* C₂N₂S₃ (space group Pnma): MS-PBEl hole mass (harmonic mean over directions) 2.645 m_e
* LiBC (space group P6₃/mmc): LDA (VWN) hole mass (harmonic mean over directions) 0.618 m_e
* wurtzite AlAs (space group P63mc), -1% uniaxial strain along [0001]: rVV10 hole mass (harmonic mean over directions) 0.276 m_e, energy relative to the unstrained cell 0.989 meV/atom, uniaxial stress, positive in tension -1.315 GPa
* NiSeO3 (space group Pnma), -4.5% biaxial strain in the (001) plane: DFT-r2SCAN (remark: not the ground state; doubtful) hole mass (harmonic mean over directions) 1.665 m_e
* Cd4AsSe2I (space group Aem2): DFT-r2SCAN hole mass (harmonic mean over directions) 0.405 m_e, energy relative to the I-42m order 2.816 meV/atom
* C₆H₃Cl₂NO₂ (space group P2₁/m): rVV10 (remark: doubtful) hole mass (harmonic mean over directions) 4.135 m_e
* CCl₂F₂ (space group Fdd2), at 4 GPa: rev-vdW-DF2 (remark: doubtful) hole mass (harmonic mean over directions) 4.881 m_e
* HgPbZn₈Se₆Te₄ (space group C2): DFT-r2SCAN (remark: doubtful) hole mass (harmonic mean over directions) 1.566 m_e
* beta-GaS, -0.75% uniaxial strain along [11-20]: r²SCAN+D3(BJ) hole mass (harmonic mean over directions) 0.482 m_e, energy relative to the unstrained cell 0.490 meV/atom, uniaxial stress, positive in tension -0.903 GPa
* ZrSiSe₄ (space group I4₁/amd): WC hole mass (harmonic mean over directions) 0.903 m_e
* In7P6Sb (space group Cm): DFT-r2SCAN (remark: doubtful) hole mass (harmonic mean over directions) 0.144 m_e
* NaAg₂YCl₆ (space group R3): DFT (LDA) (remark: doubtful) hole mass (harmonic mean over directions) 1.659 m_e